First-principles data

According to HSE06 ΔSCF on r2SCAN+rVV10 geometries, a C atom (bonded to 3 H and C) of intact adsorbed Pt(MeCp)Me3 on amorphous Al2O3 surface at a coverage of 7.2 F atoms per nm² (surface concentration Γ = 0.90 nm⁻²) (remark: its lab check passed, but had no case like this; one small patch, and a learned potential made the glass; the surface is metastable, as it has a lower form) has a C 1s binding energy (referenced to the vacuum level of the adsorbate-free surface, calibrated to one measured line) of 291.02 eV.
At the r2SCAN ΔSCF on r2SCAN+rVV10 geometries level, a Hf atom (bonded to 4 F, and to 3 O of the surface) of intact adsorbed HfF4 on hydroxylated anatase TiO2(001) at a terminal OH coverage of 4.7 nm⁻² (surface concentration Γ = 0.78 nm⁻²) (remark: its lab check passed, but had no case like this; the real surface's full reconstruction is left out; its calibration, in a metal, may not carry over; less sure for a transition metal in a compound) shows a Hf 4f7/2 binding energy (referenced to the vacuum level of the adsorbate-free surface, calibrated to one measured line) of 22.82 eV.
At the DFT (r2SCAN) level, an extra Rh atom in amorphous GeO2 (charge +3, Fermi level at mid-gap, mean over cells' lowest sites) (remark: not checked against measurements; a learned potential made the glass) shows a dissolution energy relative to bulk Rh of 4.08 eV and an incorporation energy relative to an isolated Rh atom of -1.32 eV.
At the DFT (PBEsol) level, substitutional Zn on the Zr site at a prismatic ⟨a⟩ edge dislocation in hexagonal zirconium (space group P63/mmc) (slip vector 1/3⟨11-20⟩, slip plane (1-100), dislocation line parallel to [0001], linear defect density 1 per 10.2 Å) shows a nearest-neighbor distance of Zn at the dislocation core of 2.78 angstrom, a q_Löwdin(Zn) at the dislocation core of 1.03 e, a separation between the most favourable binding site and the centre of the dislocation core of 1.7 angstrom and an excess Voronoi volume of its most stable site in the clean dislocation core of -4.2 %.
At the RPBE on r2SCAN geometries level, vacancy-mediated migration of Be in hexagonal titanium silicocarbide (space group P63/mmc) (substitutional on the Si site, paired with V_Si) (remark: the same calculation in r2SCAN missed its lab check) shows an activation energy of diffusion at a fixed vacancy concentration of 0.77 eV.
At the DFT (r2SCAN) level, an O atom (bonded to 2 Ga and 1 Zn; 2.88 Å from the defect) at an O vacancy (charge +2; the missing O was bonded to 3 Ga; nearest metals Ga at 1.7 Å, Ga at 1.9 Å, Ga at 2.5 Å, Ga at 3.3 Å and Zn at 3.3 Å) in amorphous Ga-Zn oxide (Ga:Zn = 2:1) (remark: such values missed their lab check; a learned potential made the glass; includes a lasting rearrangement of the glass) shows a ¹⁷O quadrupole coupling C_Q (eQV_zz/h) of 4.70 MHz and a quadrupolar asymmetry parameter η_Q of 0.36.
According to PBEsol + Landauer transport, Ti substituting for Al at the Σ7 (321)[-111] symmetric tilt grain boundary in CsCl-type RuAl (1.0 solute atoms per nm²) (remark: the same calculation in r2SCAN missed its lab check on pure metals' clean boundaries; the solute hardly binds there; the solute's site lies off the boundary plane; may not be converged) has a ΔRA relative to the clean boundary of 0.15 fΩ m², a specific resistance (resistance × area) of 1.21 fΩ m², a mean electron reflection probability of 62.4 % and an area-normalized Landauer conductance of 0.5138 ×10¹⁵ S/m².
According to PBEsol + Landauer transport, the (43-74) twin GB in TaN (WC prototype) (remark: the same calculation in r2SCAN missed its lab check on pure metals' clean boundaries; a lower structure may exist; sensitive to the cell, as the crystal has few channels; its magnetic state is unsure) has a spin-up channel area-specific resistance of 49.4 fΩ m² and a spin-down specific resistance of 49.4 fΩ m².
At the PBE0-D3(BJ)/SMD//B3LYP-D4 level, the aqueous cleavage of the In-O bond of In(OH)2(H2O)-OGa(OH)2(H2O) (a cluster model of an oxide of In, Ga, Zn or Sn, such as IGZO or ITO) by HF with H3O⁺ (3 extra explicit H2O, [preassociated etchant] = 1 M, via initial coordination of the entering group to the metal) (remark: this method missed its lab check; includes the metal's uptake of water; the metal may hold too few waters; forms with a further bridge, which can be much lower, were left out) shows a ΔG_TS2 relative to the free reactants (In-O breaking, T = 25 °C) of -64.6 kJ/mol.
According to r2SCAN+rVV10, the (0001) surface of GaN, three quarters of its topmost gallium atoms capped by NH2 and the remainder by NH3, after exchanging 2.9 NH2 per square nanometer for chlorine (A = 1.05 nm² per surface cell) (remark: from a provisional projection; the polar slab has an unscreened field) has an average Cl–Ga ICOHP of added Cl bonded to 1 Ga of -5.75 eV and an avg. Cl-Ga bond order from ICOBI, added Cl on 1 Ga of 0.70.
At the r2SCAN on r2SCAN+rVV10 geometries level, a vacuum-separated HfO2 (101) slab containing 8 cation planes and constructed from the non-centrosymmetric orthorhombic structure (space group Pca2_1) (polar axis: c, surface substitution: one O by 2 Cl, substitutions per face: 1, cell area: 36 Å²) (remark: not checked against measurements) shows a polymorph energy of the bulk from which the slab was cut, measured from the monoclinic (P21/c) bulk of 61.7 meV per cation.
According to HSE06 on r2SCAN geometries, an Mo atom dissolved interstitially in amorphous Al3O3N (charge +1, Fermi level at the gap centre, ⟨lowest-energy site⟩ averaged over the simulation cells) (remark: not checked against measurements; a learned potential made the glass) has an incorporation energy relative to an isolated Mo atom of -2.11 eV.
According to transition-state theory with Eckart tunneling on CCSD(T)//ωB97X-D3(BJ), InCl3 + CH3SH → In(CH3S)Cl2 + HCl (gas-phase protonolysis) (remark: the same calculation in ωB97M-V missed its lab check on rates; its basis overbinds saddles with such heavy atoms, so the barrier is probably too low) has a log₁₀ of the rate coefficient in cm³ molecule⁻¹ s⁻¹ at 100 °C in the high-pressure limit of -13.5, a log₁₀ of the rate coefficient in cm³ molecule⁻¹ s⁻¹ at 200 °C in the high-pressure limit of -13.7, a log₁₀ of the rate coefficient in cm³ molecule⁻¹ s⁻¹ at 300 °C in the high-pressure limit of -13.7 and a log₁₀ of the rate coefficient in cm³ molecule⁻¹ s⁻¹ at 400 °C in the high-pressure limit of -13.7.
At the RPBE//rev-vdW-DF2 level, the reaction Mo((CH3)3CN)2(N(CH3)2)2* → Mo((CH3)3CN)2(CH3NCH2)(N(CH3)2)* + H* on Si-terminated tetragonal MoSi2(112) precovered with 19.4 Mo per nm² (lateral cell area: 1.65 nm²) (remark: the clean surface was searched harder than the layer; only an estimate, as no saddle converged) shows an E_TS(covered) − E_TS(clean), both relative to the gas phase of -3.45 eV.
At the rev-vdW-DF2 level, CH2CH2I(ads) on CO-precovered Ru(0001) with a CO areal density of 9.8 × 10^14 cm⁻² (lateral cell area: 1.02 nm²) (remark: this method missed its lab check on clean surfaces; an adsorbed state may be short-lived) shows an E_f [CH4(g)/HI(g)/H2(g) reference] of 1.09 eV.
At the DFT (r2SCAN) level, the O_N–Ti_Al complex in aluminium nitride (ground-state structure at each charge state q) (remark: not checked against measurements) shows a (0/-1) thermodynamic transition level above the valence band edge of 4.61 eV, a dε(0/-1)/dP, referenced to the VBM of 11 meV/GPa and a d[E_C − ε(0/-1)]/dP of 31 meV/GPa.
At the BEEF-vdW on rev-vdW-DF2 geometries level, an ordered monolayer of the sulfonic acid C4H10O3S (R-SO3H → RSO3* + H*, R = butyl, H* on a surface anion) on unfunctionalized RuO2(110) (remark: not checked against measurements; r2SCAN+rVV10's magnetism here may be an artefact; a small difference, which magnifies errors; at one density or more, without spin, though the layer may be magnetic) shows a ΔE per added molecule (2.55 → 3.40 molecules/nm², ΔE < 0 favorable) of -0.8 eV.
At the r2SCAN with semicore states level, a Zn atom (bonded to 4 O at 1.93 to 2.03 Å) in amorphous In-Zn-O with In:Zn = 1:2 (melt-quench model no. 6, without defects) (remark: such values missed their lab check; a learned potential made the glass) shows a ⁶⁷Zn quadrupolar coupling constant C_Q of 18.1 MHz.
At the HSE06 ΔSCF on r2SCAN geometries level, an O atom (of a hydroxyl; neighbours Zn at 1.97 Å (which has 4 O), Zn at 2.10 Å (3 O), Zn at 2.12 Å (4 O); H at 0.973 Å; 0.97 Å from the defect) at interstitial H (charge -1; as a hydroxyl; nearest metals Zn at 2.6 Å, Zn at 2.7 Å, Zn at 2.9 Å, Ga at 3.0 Å and In at 3.2 Å) in amorphous In-Ga-Zn-O (In:Ga:Zn = 1:3:6) (remark: a learned potential made the glass; it may ionize in a larger cell; metals trap two of the electrons, and in HSE06 such forms are almost never as stable as charge +1; without the cell's charged background, about 0.2 eV higher per unit of positive charge) shows a ΔE_B(O 1s) with respect to the pristine-film O average of 0.60 eV.
At the HSE06 at r2SCAN's lattice level, the S_C–V_C complex in 4H-carborundum (space group P63mc) (4H polytype, charge 0, C1 symmetry, atom: the defect's S, with 4 Si as neighbours) (remark: the structure may be metastable in r2SCAN) shows an ω_E (stiffest axis, all other atoms clamped) of 422 cm-1.
According to DFT (PBEsol), molybdenum atoms randomly occupying scandium lattice sites in cubic scandium trialuminide (space group Pm-3m) (c = 2.9/100 per lattice site, or 12% relative to Sc sites only) has a closest Mo···Mo contact of 4.31 angstrom, a d_min(Mo–Sc) of 3.86 angstrom, a d_min(Mo–Al) of 2.65 angstrom, a closest Sc···Sc contact of 3.99 angstrom, a d_min(Sc–Al) of 2.82 angstrom and a closest Al···Al contact of 2.68 angstrom.
At the DFT (r2SCAN) level, AlSb:Se (F-43m, [Se] = 1.1×10²¹ cm⁻³, 6.25% of the Sb sublattice) (neutral dopants in a periodic supercell, lattice constants fixed at the undoped r2SCAN+rVV10 values, without SOC) (remark: the same calculation in HSE06 missed its lab check) shows a rigid-band electron optical effective mass of the undoped host at equal carrier density of 0.414 m0 and a ħω_p (unscreened, undoped host in the RBA, equal electron density) of 1.89 eV.
According to PBEsol ΔSCF on r2SCAN+rVV10 geometries, a surface Zn atom (bonded to 3 O, and to O of the adsorbate; 0.1 Å above the adsorbate-free surface's top heavy atom) beside the adsorbed product of the step MeOH → OMe* + H* (MeOH dissociates at a bond to H) on pristine (10-10)-oriented slab of wurtzite-phase ZnO (surface concentration Γ = 0.75 nm⁻²) (remark: the product may have lower forms) has a XPS chemical shift of Zn 2p3/2 from the substrate component of 0.09 eV.
At the PBEsol on HSE06 geometries level, the Sn_Ga–Zn_Ga complex in monoclinic indium gallium zinc oxide (space group P2/m) (Ga and Zn ordered in rows, charge +1, spin 1/2, about C1 symmetry, nucleus: Ga with 5 O at 1.85 to 2.15 Å, 1.94 Å from the atom with the most spin) shows an e²qQ/h for ⁶⁹Ga of 12.3 MHz and a ∫(ρ↑ − ρ↓) dV over the atom's Voronoi cell of -0.005 electrons.